With r²SCAN+rVV10, we obtain for a lead dopant on a germanium site (PbGe) in stannite ZnCu2GeTe4 (1 out of 4) a substitution energy E_sub of 0.09 eV. With PBEsol, we obtain for a carbon dopant on a nitrogen site (CN) (site 3 of 4) in ZrHf6N7 [C2/m, #12] (1 out of 21) a substitution energy E_sub of 1.32 eV. With BEEF-vdW, we obtain for Ru substituting for Fe in FeCo5 [P-62m] (1 in 6) (remark: doubtful: it includes the strain energy of another functional's geometry) a substitution energy E_sub of 0.40 eV. With rVV10, we obtain for a ruthenium dopant on a gallium site (RuGa) in β-gallium(II) selenide [P6_3/mmc, #194] (1 out of 16) a substitution energy E_sub of 2.49 eV. Calculations on a titanium dopant on an aluminum site (TiAl) in AlCo2Si2 [P-3m1, #164] (1 out of 6) with r²SCAN+SOC (remark: doubtful: it includes the strain energy of another functional's geometry) yield a substitution energy E_sub of 0.02 eV. With MACE-MPA-0 (machine-learned potential), we obtain for a phosphorus dopant on an antimony site (PSb) (3-fold site) in BaSb3 [C2/m, #12] (1 out of 24) a substitution energy E_sub of 0.26 eV. Calculations on As substituting for B in CuBS2 [I-42d] (1 in 10) with optB88-vdW (remark: doubtful: it includes the strain energy of another functional's geometry) yield a substitution energy E_sub of 2.72 eV. Calculations on Hg substituting for In in Mg3La3AuIn2 [P31m] (1 in 12) with PBEsol yield a substitution energy E_sub of -0.01 eV. Calculations on an arsenic dopant on a selenium site (AsSe) in stannite CZGSe [I-42m, #121] (1 out of 16) with PBEsol yield a substitution energy E_sub of 0.85 eV. Calculations on an iodine dopant on a selenium site (ISe) in ZnBe3Se4 [P-43m, #215] (1 out of 32) with MS0 (remark: doubtful: it includes the strain energy of another functional's geometry) yield a substitution energy E_sub of 3.28 eV. Calculations on Ir substituting for Ru (next to 3 Pt and 9 Ru) in Ru5Pt [P-62m] (1 in 30) with PBEsol yield a substitution energy E_sub of 0.03 eV. Calculations on a tin dopant on an antimony site (SnSb) in Au2Sb [P6_3/mmc, #194] (1 out of 8) with r²SCAN yield a substitution energy E_sub of -0.32 eV. With r²SCAN+rVV10+SOC, we obtain for a lead dopant on a titanium site (PbTi) (next to 3 C and 1 N) in Ti8C3N2 [C2/m, #12] (1 out of 16) (remark: doubtful: it includes the strain energy of another functional's geometry) a substitution energy E_sub of 5.64 eV. Calculations on a calcium dopant on a barium site (CaBa) (6-fold site) in barium chromate(V) [R-3m, #166] (1 out of 6) with PBEsol yield a substitution energy E_sub of 0.65 eV. With HSE06, we obtain for an indium dopant on a boron site (InB) in w-boron nitride (1 out of 36) a substitution energy E_sub of 10.19 eV. With LDA, we obtain for a bismuth dopant on a germanium site (BiGe) (site 1 of 5) in Sn4Si4C3Ge5 [P1, #1] (1 out of 10) (remark: doubtful: it includes the strain energy of another functional's geometry) a substitution energy E_sub of 1.67 eV. With HSE06, we obtain for an yttrium dopant on a magnesium site (YMg) (site 3 of 3) in ordered Mg0.375Zn0.625O [R3m, #160] (1 out of 9) a substitution energy E_sub of 0.08 eV. Calculations on a zinc dopant on an aluminum site (ZnAl) in AlPd2Ba [R-3m, #166] (1 out of 8) with LDA (remark: doubtful: it includes the strain energy of another functional's geometry) yield a substitution energy E_sub of 0.71 eV. Calculations on Mo substituting for Ta in TiTaW [P3m1] (1 in 9) with r²SCAN yield a substitution energy E_sub of -0.24 eV. Calculations on a tantalum dopant on a bismuth site (TaBi) in rhombohedral bismuth(III) selenide [R-3m, #166] (1 out of 14) with LDA (remark: doubtful: it includes the strain energy of another functional's geometry) yield a substitution energy E_sub of 0.48 eV. Calculations on a palladium dopant on a silver site (PdAg) (14-fold site) in Sn2Ag6Sr [P4/mmm, #123] (1 out of 24) with PET-OMAD-S (machine-learned potential) yield a substitution energy E_sub of -0.30 eV. With r²SCAN+rVV10, we obtain for S substituting for O in HHgOF [P212121] (1 in 8) a substitution energy E_sub of 1.15 eV. Calculations on a manganese dopant on a magnesium site (MnMg) in La2MgN2 [I4/mmm, #139] (1 out of 5) with PBEsol yield a substitution energy E_sub of 0.25 eV. With r²SCAN+SOC, we obtain for an arsenic dopant on a sulfur site (AsS) in a sheet of tantalum(IV) sulfide (1 out of 24) (remark: doubtful: it includes the strain energy of another functional's geometry) a substitution energy E_sub of 1.67 eV. With PBEsol, we obtain for a palladium dopant on a copper site (PdCu) (site 1 of 2) in luzonite Cu3AsS4 (1 out of 15) a substitution energy E_sub of 0.46 eV. Calculations on Si substituting for Ga (site 3 of 4) in Ga4SeS3 [P-6m2] (1 in 32) with rVV10 yield a substitution energy E_sub of 1.57 eV. With PBEsol, we obtain for a gallium dopant on an aluminum site (GaAl) in Al2Cu2Ca [I4/mmm, #139] (1 out of 10) a substitution energy E_sub of -0.07 eV. Calculations on a beryllium dopant on a palladium site (BePd) in B2 InPd (1 out of 16) with PET-MAD-S 1.6 (machine-learned potential) yield a substitution energy E_sub of 2.10 eV. Calculations on an osmium dopant on an iridium site (OsIr) in IrTaSi [F-43m, #216] (1 out of 16) with HSE06 (remark: doubtful: it includes the strain energy of another functional's geometry) yield a substitution energy E_sub of 1.93 eV. With rev-vdW-DF2, we obtain for Cd substituting for Ge in GeS2 [P42/nmc] (1 in 8) (remark: doubtful) a substitution energy E_sub of 1.53 eV. Calculations on a copper dopant on a platinum site (CuPt) in ZnPt2RhO6 [Cmmm, #65] (1 out of 6) with r²SCAN yield a substitution energy E_sub of 0.24 eV. With LDA, we obtain for Cu substituting for Mg in MgLa2MnO6 [R-3] (1 in 4) (remark: doubtful: it includes the strain energy of another functional's geometry) a substitution energy E_sub of 4.55 eV.